[r²SCAN] rhombohedral TiFeH4 (space group R-3m, #166): enthalpy of formation = -0.17 eV/atom
[QSGW with the vertex] cubic dicalcium iron hexahydride (space group Fm-3m, #225): vertex-corrected QSGW band gap = 3.50 eV, E_g^dir (QSGW + vertex) = 3.50 eV